Task: estimate the ωB97M-V/C-PCM//B3LYP-D4 result for the aqueous cleavage of the Si-Si bond of Si(SiH3)(OH)2-SiH3 (a cluster model of silicon) by F⁻ (no further explicit waters, etchant at 1 mol/L, associative path) (remark: this method missed its lab check; the change with temperature is unreliable; with so few waters the barrier may be far off).
Answer: log10(k_Eyring/s⁻¹) per bond at 80 °C with 1 mol/L etchant 10.6

Q: What does LC-ωPBE-D3(BJ)/SMD//B3LYP-D4 give for Si–Si scission by aqueous HF/H3O⁺ in SiHF2-SiH3 (Si cluster model) (3 additional explicit water molecules, 1 M preassociated etchant, associative pathway) (remark: this method missed its lab check; the change with temperature is unreliable)?
A: The log₁₀(k_TST/s⁻¹) per bond (80 °C, [preassociated etchant] = 1 M) is -7.8.

Q: What does r²SCAN-D4/SMD//B3LYP-D4 give for hydrolytic cleavage of the aluminum–nitrogen bond of the AlN model compound Al(OH)2(H2O)-NH2 by H3O⁺ in aqueous acid (explicit solvation by 3 extra waters, 1 molar etchant, hydrolytic mechanism) (remark: this method missed its lab check; the change with temperature is unreliable; the metal has fewer neighbors than in many solids, so may react far more easily than its film; the metal may hold too few waters; ωB97M-V's barriers on metals are below measured ones)?
A: The log10(k_Eyring/s⁻¹) per bond at 80 °C with 1 mol/L etchant is 7.2 and the log10(k_Eyring/s⁻¹) per bond at 160 °C with 1 mol/L etchant is 6.5.

Q: What does DLPNO-CCSD(T)/CBS//B3LYP-D4 plus ωB97M-V/SMD solvation give for the aqueous cleavage of the Si-C bond of SiF3-CH2OH (a cluster model of a low-k film, as made or after a plasma) by OH⁻ (3 further explicit waters, etchant at 1 mol/L, associative path) (remark: this method missed its lab check; the change with temperature is unreliable)?
A: The log10(k_Eyring/s⁻¹) per bond at 80 °C with 1 mol/L etchant is -9.2.

Task: estimate the r²SCAN-D4/SMD//B3LYP-D4 result for silicon–oxygen bond rupture by F⁻ in water for the SiF3–OHf(OH)3 cluster representing hafnium silicate (associative attack at 1 molar etchant, with 3 more water molecules included explicitly) (remark: this method missed its lab check; the change with temperature is unreliable; the metal has fewer neighbors than in many solids, so may react far more easily than its film; the metal may hold too few waters; forms with a further bridge, which can be much lower, were left out).
Answer: log10(k_Eyring/s⁻¹) per bond at 80 °C with 1 mol/L etchant 7.1

Task: estimate the r²SCAN-D4/SMD//B3LYP-D4 result for the aqueous reaction of H3PO4 with Si(NH2)2(OH)–NHSiH3 (a molecular model of silicon nitride) to cleave the Si–N linkage (no further explicit waters, etchant at 1 mol/L, associative path) (remark: this method missed its lab check; the change with temperature is unreliable; probably overstates the barrier, as another protonated group would leave first; ωB97M-V's Si-N barriers are far below those from measured etch rates).
Answer: log10(k_Eyring/s⁻¹) per bond at 80 °C with 1 mol/L etchant 6.5 and log10(k_Eyring/s⁻¹) per bond at 160 °C with 1 mol/L etchant 7.9

Task: estimate the PBE0-D3(BJ)/SMD//B3LYP-D4 result for aqueous-phase Sc–N bond scission by HF + H3O⁺ in the ScN model cluster ScCl2(H2O)-NHSc(OH)2(H2O) (microsolvated by 3 additional H2O, c(preassociated etchant) = 1 mol/L, entering ligand first adds to the metal center) (remark: this method missed its lab check; the change with temperature is unreliable; a structure keeps a stray imaginary mode; rough, as its top isn't a saddle; the metal has fewer neighbors than in many solids, so may react far more easily than its film; the metal may hold too few waters; ωB97M-V's barriers on metals are below measured ones; forms with a further bridge, which can be much lower, were left out).
Answer: log₁₀(k_TST/s⁻¹) per bond (80 °C, [preassociated etchant] = 1 M) 3.2

Q: What does LC-ωPBE-D3(BJ)/SMD//B3LYP-D4 give for hydrolytic cleavage of the silicon–oxygen bond of the SiO2 model compound SiF3-OSi(OH)3 by H3O⁺ in aqueous acid (associative attack at 1 molar etchant, with 2 more water molecules included explicitly) (remark: this method missed its lab check; the change with temperature is unreliable; probably too high, as the hydronium must stay beside the bond)?
A: The log10(k_Eyring/s⁻¹) per bond at 80 °C with 1 mol/L etchant is 0.1 and the log10(k_Eyring/s⁻¹) per bond at 160 °C with 1 mol/L etchant is 0.5.

Task: estimate the LC-ωPBE-D3(BJ)/SMD//B3LYP-D4 result for the aqueous oxidation of the Si-H bond of Si(GeH3)3-H (a SiGe cluster model) by H2O2 with HCl (extra explicit H2O: 3, etchant: 1 M and preassociated, oxidation: single-step) (remark: this method missed its lab check; the change with temperature is unreliable).
Answer: log₁₀(k_TST/s⁻¹) per bond (80 °C, [preassociated etchant] = 1 M) -11.9

Task: estimate the PBE0-D3(BJ)/SMD//B3LYP-D4 result for hydrolytic Si–N scission mediated by aqueous NH3 in a Si(NHSiH3)2(NH2)-NHSiH3 cluster representing silicon nitride (associative attack at 1 molar etchant, with 3 more water molecules included explicitly) (remark: this method missed its lab check; the change with temperature is unreliable; ωB97M-V's Si-N barriers are far below those from measured etch rates).
Answer: log10(k_Eyring/s⁻¹) per bond at 80 °C with 1 mol/L etchant 2.0

Q: What does ωB97M-V/C-PCM//B3LYP-D4 give for the aqueous cleavage of the Si-N bond of Si(SiH3)(NH2)2-NHSiH3 (a cluster model of silicon-rich nitride) by HF with H3O⁺ (3 additional explicit water molecules, 1 M preassociated etchant, associative pathway) (remark: this method missed its lab check; the change with temperature is unreliable; probably overstates the barrier, as another protonated group would leave first; ωB97M-V's Si-N barriers are far below those from measured etch rates)?
A: The log₁₀(k_TST/s⁻¹) per bond (80 °C, [preassociated etchant] = 1 M) is 5.3.

Task: estimate the LC-ωPBE-D3(BJ)/SMD//B3LYP-D4 result for the aqueous cleavage of the Si-Si bond of SiF3-Si(SiH3)(GeH3)2 (a cluster model of SiGe) by water (3 further explicit waters, in pure water, associative path) (remark: this method missed its lab check; the change with temperature is unreliable).
Answer: decadic logarithm of the Eyring–Polanyi rate per bond in s⁻¹ at 80 °C in neat water -2.1 and decadic logarithm of the Eyring–Polanyi rate per bond in s⁻¹ at 160 °C in neat water -0.8

Q: What does ωB97M-V/C-PCM//B3LYP-D4 give for aqueous Mo-O scission with OH⁻ as the etching species (MoO2(OH)-OMoO2OH cluster for MoO3) (explicit solvation by 3 extra waters, 1 molar etchant, hydrolytic mechanism) (remark: this method missed its lab check; the change with temperature is unreliable; the metal has fewer neighbors than in many solids, so may react far more easily than its film; the metal may hold too few waters; ωB97M-V's barriers on metals are below measured ones; forms with a further bridge, which can be much lower, were left out)?
A: The log10(k_Eyring/s⁻¹) per bond at 80 °C with 1 mol/L etchant is 7.0.

Task: estimate the PBE0-D3(BJ)/SMD//B3LYP-D4 result for the aqueous oxidation of the Si-H bond of Si-H at a corner of a ten-atom cage cut from silicon and capped with H, as on a (111) face (a cluster model of silicon) by H2O2 with F⁻ (3 further explicit waters, etchant at 1 mol/L, its parts already together, multistep oxidation) (remark: this method missed its lab check; the change with temperature is unreliable).
Answer: log₁₀(k_TST/s⁻¹) per bond (80 °C, [preassociated etchant] = 1 M) -5.6

Task: estimate the LC-ωPBE-D3(BJ)/SMD//B3LYP-D4 result for the aqueous cleavage of the Mo-N bond of MoO2(OH)-NHMoO2OH (a cluster model of the oxidised surface of a nitride of Mo) by H2O2 (keeping its O-O bond) (3 further explicit waters, etchant at 1 mol/L, a path on which the metal first binds the new group) (remark: this method missed its lab check; the change with temperature is unreliable; the metal has fewer neighbors than in many solids, so may react far more easily than its film; the metal may hold too few waters; ωB97M-V's barriers on metals are below measured ones; forms with a further bridge, which can be much lower, were left out).
Answer: log10(k_Eyring/s⁻¹) per bond at 80 °C with 1 mol/L etchant 9.8

Task: estimate the LC-ωPBE-D3(BJ)/SMD//B3LYP-D4 result for the aqueous cleavage of the Ge-Ge bond of GeH2-Ge on an edge of a ten-atom cage cut from germanium and capped with H, as on a (100) face (a cluster model of germanium) by OH⁻ (3 extra explicit H2O, [etchant] = 1 M, direct route, no adduct) (remark: this method missed its lab check; the change with temperature is unreliable; ωB97M-V's barriers for Ge and SiGe are far above those from measured etch rates).
Answer: log10(k_Eyring/s⁻¹) per bond at 80 °C with 1 mol/L etchant -7.7

Q: What does r²SCAN-D4/SMD//B3LYP-D4 give for hydrolytic Si–F scission in Si(OH)3-F by H3O⁺ under acidic aqueous conditions (associative attack at 1 molar etchant, with 2 more water molecules included explicitly) (remark: this method missed its lab check; the change with temperature is unreliable; probably too high, as the hydronium must stay beside the bond)?
A: The log10(k_Eyring/s⁻¹) per bond at 80 °C with 1 mol/L etchant is -0.7 and the log10(k_Eyring/s⁻¹) per bond at 160 °C with 1 mol/L etchant is 0.3.

Q: What does ωB97M-V/SMD//B3LYP-D4 give for hydrolytic cleavage of the indium–nitrogen bond of the InN model compound In(OH)F(H2O)-NHIn(OH)2(H2O) by H3O⁺ in aqueous acid (explicit solvation by 3 extra waters, 1 molar etchant, hydrolytic mechanism) (remark: this method missed its lab check; the metal has fewer neighbors than in many solids, so may react far more easily than its film; the metal may hold too few waters; ωB97M-V's barriers on metals are below measured ones; forms with a further bridge, which can be much lower, were left out)?
A: The log10(k_Eyring/s⁻¹) per bond at 25 °C with 1 mol/L etchant is -1.2.

Q: What does ωB97M-V/C-PCM//B3LYP-D4 give for aqueous Si-O scission with HF2⁻ as the etching species (SiF3-OSiH3 cluster for SiO2) (cluster-continuum, 1 added explicit waters, etchant at 1 M, addition–elimination via an adduct) (remark: this method missed its lab check; the change with temperature is unreliable; with so few waters the barrier may be far off)?
A: The log10(k_Eyring/s⁻¹) per bond at 80 °C with 1 mol/L etchant is 6.7.

Q: What does PBE0-D3(BJ)/SMD//B3LYP-D4 give for aqueous Si-O scission with H2F3⁻ as the etching species (Si(OSiH3)2(OH)-OH cluster for SiO2) (associative attack at 1 molar etchant, with 3 more water molecules included explicitly) (remark: this method missed its lab check; the change with temperature is unreliable)?
A: The log10(k_Eyring/s⁻¹) per bond at 80 °C with 1 mol/L etchant is 2.9.

Task: estimate the r²SCAN-D4/SMD//B3LYP-D4 result for Si(OSiH3)2(OH)–OH + H2O (aqueous Si–O cleavage, SiO2 cluster model) (associative route in pure H₂O, 3 explicit waters in addition to the reactants) (remark: this method missed its lab check; the change with temperature is unreliable).
Answer: decadic logarithm of the Eyring–Polanyi rate per bond in s⁻¹ at 80 °C in neat water -0.3 and decadic logarithm of the Eyring–Polanyi rate per bond in s⁻¹ at 160 °C in neat water 0.3

Q: What does DLPNO-CCSD(T)/CBS//B3LYP-D4 plus ωB97M-V/SMD solvation give for Si-Si scission by OH⁻(aq) (Si model cluster: Si(OH)3-SiH2SiH3) (associative attack at 1 molar etchant, with 3 more water molecules included explicitly) (remark: this method missed its lab check; the change with temperature is unreliable)?
A: The log10(k_Eyring/s⁻¹) per bond at 80 °C with 1 mol/L etchant is 4.8.

Task: estimate the r²SCAN-D4/SMD//B3LYP-D4 result for the aqueous cleavage of the Zr-O bond of Zr(OSiH3)2(OH)-OSiH3 (a cluster model of a silicate of Zr) by F⁻ (3 further explicit waters, etchant at 1 mol/L, a path on which the metal first binds the new group) (remark: this method missed its lab check; the change with temperature is unreliable; the metal has fewer neighbors than in many solids, so may react far more easily than its film; the metal may hold too few waters; ωB97M-V's barriers on metals are below measured ones; forms with a further bridge, which can be much lower, were left out).
Answer: log10(k_Eyring/s⁻¹) per bond at 80 °C with 1 mol/L etchant 5.2

Q: What does PBE0-D3(BJ)/SMD//B3LYP-D4 give for the aqueous oxidation of the Si-H bond of Si(OSiH3)2(SiH3)-H (a cluster model of silicon's native oxide) by H2O2 with HF (3 further explicit waters, etchant at 1 mol/L, its parts already together, multistep oxidation) (remark: this method missed its lab check; the change with temperature is unreliable)?
A: The log₁₀(k_TST/s⁻¹) per bond (80 °C, [preassociated etchant] = 1 M) is -5.3.